Compound  Symmetry  System  Method  Remark  Result
cubic scandia  #206  vacancy-nitrogen pair (VSc–NO), charge -3, C1 symmetry, atom: the defect's N, with 3 Sc as neighbours  r2SCAN  the defect has a further local mode, which wasn't calculated  highest single-atom vibrational wavenumber with all other atoms frozen 630 cm^-1; single-atom vibrational frequency along the axis of intermediate stiffness with all other atoms frozen 454 cm^-1; lowest principal Einstein frequency of the atom with the rest of the lattice held fixed 293 cm^-1
molybdenite (molybdenum disulphide)  #194  oxygen-fluorine pair (OS–FS), 2H polytype, at the measured lattice, charge 0, Cs symmetry, atom: the defect's F, with 3 Mo and 1 O as neighbours  r2SCAN  -  highest single-atom vibrational wavenumber with all other atoms frozen 409 cm^-1; single-atom vibrational frequency along the axis of intermediate stiffness with all other atoms frozen 300 cm^-1; lowest principal Einstein frequency of the atom with the rest of the lattice held fixed 240 cm^-1
2H-tungsten diselenide  -  tantalum-chlorine pair (TaW–ClSe), 2H polytype, at the measured lattice, charge 0, Cs symmetry, atom: the defect's Cl, with 2 W and 1 Ta as neighbours  r2SCAN  -  highest single-atom vibrational wavenumber with all other atoms frozen 281 cm^-1; single-atom vibrational frequency along the axis of intermediate stiffness with all other atoms frozen 274 cm^-1; lowest principal Einstein frequency of the atom with the rest of the lattice held fixed 269 cm^-1
diamond cubic silicon  #227  sulfur-bismuth pair (SSi–BiSi), charge 0, Cs but nearly C3v symmetry, atom: the defect's S, with 3 Si as neighbours  HSE06 at r²SCAN's lattice  -  ωE (stiffest axis, all other atoms clamped, 64-site cell, 1 k-point) 297 cm^-1
c-boron nitride  -  vacancy-silicon pair (VB–SiB), charge -2, Cs symmetry, atom: the defect's Si, with 4 N as neighbours  PBEsol at r²SCAN's lattice  -  highest single-atom vibrational wavenumber with all other atoms frozen 773 cm^-1
fluorite calcium fluoride  -  oxygen-oxygen pair (OF–OF), charge +2, Cs but nearly C2v symmetry, atom: one of the defect's two O, with 1 O and 2 Ca as neighbours  r2SCAN  -  highest single-atom vibrational wavenumber with all other atoms frozen 1069 cm^-1; single-atom vibrational frequency along the axis of intermediate stiffness with all other atoms frozen 345 cm^-1; lowest principal Einstein frequency of the atom with the rest of the lattice held fixed 116 cm^-1
wurtzite aluminum nitride  -  phosphorus substituting for aluminum (PAl), charge 0, C3v symmetry, atom: the defect's P, with 3 N as neighbours  PBEsol at r²SCAN's lattice  -  highest single-atom vibrational wavenumber with all other atoms frozen 457 cm^-1
monoclinic gallium(III) oxide  -  nitrogen substituting for oxygen (NO), charge +1, at a 3-fold site of O, Cs symmetry, atom: the defect's N, with 1 O and 3 Ga as neighbours  r2SCAN  -  highest single-atom vibrational wavenumber with all other atoms frozen 651 cm^-1; single-atom vibrational frequency along the axis of intermediate stiffness with all other atoms frozen 646 cm^-1; lowest principal Einstein frequency of the atom with the rest of the lattice held fixed 578 cm^-1